r2SCAN+rVV10 predicts that Ge(100)-(2×1) with one SH and one H on each dimer (SH all on the same side of the row) and adsorbed BCl<sub>3</sub> (adsorbed without dissociation, 0.78/nm²) has a shortest B-S bond length between adsorbate and surface of 1.99 Å and a largest change in boron-chlorine bond length on adsorption of 0.116 Å.